Computed values

Within HSE06 hybrid DFT, the (001) Bi3SbSe3 surface (P2_1/m, no. 11) (BiSe2-terminated, with 2 Bi beneath, from the bulk band edges) is found to have a CBM depth below vacuum of 4.45 eV.